First-principles data

gaseous AlH(NHMe), name: hydrido(methylamido)aluminium | binary-encounter-Bethe (BEB) theory on Hartree-Fock orbitals with an ωB97M-V threshold (remark: not checked against measurements) | Maxwellian electron-impact ionization rate coefficient at Te = 2 eV 6.9e-16 m³/s | Maxwellian electron-impact ionization rate coefficient at Te = 3 eV 3.7e-15 m³/s | Maxwellian electron-impact ionization rate coefficient at Te = 5 eV 1.8e-14 m³/s | Maxwellian electron-impact ionization rate coefficient at Te = 10 eV 7.6e-14 m³/s
the reaction CH3OH* → CH2OH* + H* on Mo(110) precovered with 6.2 Br per nm², 1.12 nm² cell | rev-vdW-DF2 | C-H bond length in the transition state (breaking bond) 1.48 Å | imaginary frequency of the transition state (magnitude, rigid slab) 1111 1/cm | net adsorbate charge at the transition state from Bader analysis -0.32 e | ZPVE correction to the forward barrier height -0.16 eV
Si(100)-(2×1), with one F on each dimer atom, etch step (*Si)2(*SiF)Si• + IF5(g) → (*Si)2(*SiF)SiF + IF4(g) (the dangling bond taking F from IF5), 1.18 nm² cell | transition-state theory on RPBE//r2SCAN+rVV10 (remark: r2SCAN+rVV10 missed its lab check on barriers; semilocal DFT tends to lower or remove radicals' barriers) | lg(r/s⁻¹) per free surface site at 25 °C, starting from the gas at a pressure of 1 Torr -4.8 | lg(r/s⁻¹) per free surface site at 250 °C, starting from the gas at a pressure of 1 Torr -2.0 | lg(r/s⁻¹) per free surface site at 600 °C, starting from the gas at a pressure of 1 Torr -0.3
the aqueous cleavage of the B-O bond of B(OH)F-OSi(OH)3 (a cluster model of borosilicate glass) by HF, 3 further explicit waters, etchant at 1 mol/L, associative path | PBE0-D3(BJ)/SMD//B3LYP-D4 (remark: this method missed its lab check; the change with temperature is unreliable) | log10 k (Eyring, per bond, k in s⁻¹, 80 °C, 1 M etchant) 5.3